(Al, V) co-doped rutile TiO2 with 1 Al and 1 V on Ti sites in 8 formula units (minimum-energy configuration among those examined, no residual stress, sp. gr. P1, rutile parent-cell axes (a ≤ b)) was studied in DFT-LDA (remark: not checked against measurements; undoped rutile TiO2 comes out much too soft; includes local shifts around the defects), where its mean polar off-centring of titanium along the a axis equals 0.017 Å, its average b-axis polar displacement of titanium atoms equals 0.010 Å and its avg. Ti polar shift ∥ c equals 0.031 Å.

Within r²SCAN+rVV10, a rutile TiO2 supercell (8 formula units) with 2 Sc substituting for Ti and 2 F for O (minimum-energy configuration among those examined, no residual stress, sp. gr. P1, rutile parent-cell axes (a ≤ b)) (remark: not checked against measurements; undoped rutile TiO2 comes out much too soft; includes local shifts around the defects) is found to have a mean polar off-centring of titanium along the a axis of 0.026 Å, an average b-axis polar displacement of titanium atoms of 0.022 Å and an avg. Ti polar shift ∥ c of 0.103 Å.

a coherent, periodic (001) multilayer of perovskite-phase SrTiO3 and CaZrO3 (1 and 1 cation planes in turn, stress-free, space group Pc, pseudocubic axes a ≤ b) was studied in DFT-LDA (remark: not checked against measurements; omits the quantum motion that keeps real SrTiO3 non-polar), where its mean polar off-centring of titanium along the a axis equals 0.109 Å, its average b-axis polar displacement of titanium atoms equals 0.109 Å and its avg. Ti polar shift ∥ c equals 0.099 Å.

barium- and tantalum-doped TiO2 anatase (1 Ba and 2 Ta in place of titanium in 8 formula units) (lowest-energy configuration found, zero stress, space group P2, axes of the ideal anatase cell with a ≤ b) was studied in DFT (PBEsol) (remark: not checked against measurements; includes local shifts around the defects), where its mean polar off-centring of titanium along the a axis equals 0.014 Å, its average b-axis polar displacement of titanium atoms equals 0.014 Å, its avg. Ti polar shift ∥ c equals 0.000 Å and its ionic polarisation using formal charges equals 5.6 μC/cm2.

rutile TiO2 with 2 La for Ti and 1 O vacancy in 16 formula units (lowest arrangement found, stress-free, space group P1, the ideal rutile cell's axes a ≤ b) was studied in DFT-LDA (remark: not checked against measurements; the rutile cell is partly reconstructed; the rutile cell can't hold a distortion that may lower it; undoped rutile TiO2 comes out much too soft; includes local shifts around the defects), where its mean polar off-centring of titanium along the a axis equals 0.050 Å, its average b-axis polar displacement of titanium atoms equals 0.049 Å and its avg. Ti polar shift ∥ c equals 0.040 Å.

Within r²SCAN+rVV10, perovskite SrTiO3:Ba (4 Ba_Sr per 8 f.u.) (one quasi-random cell, (001) film at +2% biaxial strain, space group Ama2, pseudocubic axes a ≤ b) (remark: not checked against measurements; for one orientation of the dopants; omits the quantum motion that keeps real SrTiO3 non-polar; includes local shifts around the defects) is found to have a mean polar off-centring of titanium along the a axis of 0.139 Å, an average b-axis polar displacement of titanium atoms of 0.139 Å and an avg. Ti polar shift ∥ c of 0.000 Å.

Within DFT (PBEsol), tin-alloyed rutile TiO2 containing 1 Sn in place of Ti per 8 formula units (film of Cm symmetry, (110) orientation, epitaxially clamped to MoO2, axes of the rutile aristotype, a ≤ b convention) (remark: not checked against measurements; undoped rutile TiO2 comes out much too soft; includes local shifts around the defects) is found to have a mean polar off-centring of titanium along the a axis of 0.031 Å, an average b-axis polar displacement of titanium atoms of 0.031 Å and an avg. Ti polar shift ∥ c of 0.001 Å.

rutile TiO2 ((110) film strained 50% of the way to the lattice of RuO2, space group Cmm2, the ideal rutile cell's axes a ≤ b) was studied in r²SCAN+rVV10 (remark: not checked against measurements; functionals disagree on how polar it is; undoped rutile TiO2 comes out much too soft), where its mean polar off-centring of titanium along the a axis equals 0.000 Å, its average b-axis polar displacement of titanium atoms equals 0.000 Å and its avg. Ti polar shift ∥ c equals 0.062 Å.

oxygen-deficient Sc-doped rutile TiO2 (2 Ti-site Sc and 1 O vacancy in 8 f.u.) ((101) film strained to lattice-match RuO2, minimum-energy configuration among those sampled, P1 space group, ideal rutile coordinate system) was studied in DFT (PBEsol) (remark: not checked against measurements; undoped rutile TiO2 comes out much too soft; includes local shifts around the defects), where its mean polar off-centring of titanium along the a axis equals 0.052 Å, its average b-axis polar displacement of titanium atoms equals 0.050 Å, its avg. Ti polar shift ∥ c equals 0.002 Å and its ionic polarisation using formal charges equals 7.7 μC/cm2.

Within DFT (PBEsol), rutile TiO2 with 2 Nd for Ti and 1 O vacancy in 8 formula units (lowest arrangement found, stress-free, space group P1, the ideal rutile cell's axes a ≤ b) (remark: not checked against measurements; the rutile cell is partly reconstructed; undoped rutile TiO2 comes out much too soft; includes local shifts around the defects) is found to have a mean polar off-centring of titanium along the a axis of 0.032 Å, an average b-axis polar displacement of titanium atoms of 0.044 Å, an avg. Ti polar shift ∥ c of 0.020 Å and an ionic polarisation using formal charges of 6.1 μC/cm2.

Within r²SCAN+rVV10, indium- and tungsten-doped TiO2 anatase (2 In and 1 W in place of titanium in 8 formula units) (lowest-energy configuration found, zero stress, space group P1, axes of the ideal anatase cell with a ≤ b) (remark: not checked against measurements; includes local shifts around the defects) is found to have a mean polar off-centring of titanium along the a axis of 0.024 Å, an average b-axis polar displacement of titanium atoms of 0.016 Å and an avg. Ti polar shift ∥ c of 0.012 Å.

In/F co-doped SrTiO3 perovskite (1 In replacing Ti and 1 F replacing O per 8 f.u.) (lowest-energy config. found, stress = 0, SG P1, pseudocubic a ≤ b ≤ c) was studied in DFT (PBEsol) (remark: not checked against measurements; omits the quantum motion that keeps real SrTiO3 non-polar; includes local shifts around the defects), where its mean polar off-centring of titanium along the a axis equals 0.052 Å, its average b-axis polar displacement of titanium atoms equals 0.064 Å and its avg. Ti polar shift ∥ c equals 0.069 Å.

Within DFT-LDA, La/Al co-doped SrTiO3 perovskite (1 La replacing Sr and 1 Al replacing Ti per 4 f.u.) (lowest arrangement found, (110) film at -2% biaxial strain, space group Pm, pseudocubic axes a ≤ b) (remark: not checked against measurements; for one orientation of the dopants; omits the quantum motion that keeps real SrTiO3 non-polar; includes local shifts around the defects) is found to have a mean polar off-centring of titanium along the a axis of 0.007 Å, an average b-axis polar displacement of titanium atoms of 0.007 Å and an avg. Ti polar shift ∥ c of 0.010 Å.

the perovskite phase of SrTiO3 ((111) film at +0.5% biaxial strain, space group Cc, pseudocubic axes a ≤ b ≤ c) was studied in DFT (PBEsol) (remark: not checked against measurements; functionals disagree on how polar it is; its symmetry isn't settled; omits the quantum motion that keeps real SrTiO3 non-polar), where its mean polar off-centring of titanium along the a axis equals 0.068 Å, its average b-axis polar displacement of titanium atoms equals 0.055 Å and its avg. Ti polar shift ∥ c equals 0.055 Å.

Within DFT-LDA, the anatase polymorph of TiO2 doped substitutionally with 1 Dy (for Ti) and interstitially with 1 H per 8 formula units (lowest-energy configuration found, zero stress, space group P1, axes of the ideal anatase cell with a ≤ b) (remark: not checked against measurements; includes local shifts around the defects) is found to have a mean polar off-centring of titanium along the a axis of 0.020 Å, an average b-axis polar displacement of titanium atoms of 0.034 Å and an avg. Ti polar shift ∥ c of 0.045 Å.

Within DFT-LDA, rutile TiO2 with 1 Ti replaced by Al and 1 by P in a supercell of 8 formula units (minimum-energy configuration among those examined, no residual stress, sp. gr. P1, rutile parent-cell axes (a ≤ b)) (remark: not checked against measurements; undoped rutile TiO2 comes out much too soft; includes local shifts around the defects) is found to have a mean polar off-centring of titanium along the a axis of 0.036 Å, an average b-axis polar displacement of titanium atoms of 0.043 Å and an avg. Ti polar shift ∥ c of 0.002 Å.